the reaction HI* + O* → OH* + I* on Si-terminated hexagonal MoSi2(10-11) was studied in rev-vdW-DF2 (remark: not checked against measurements; the surface itself rearranges), where its reaction energy with each species adsorbed separately equals -1.38 eV.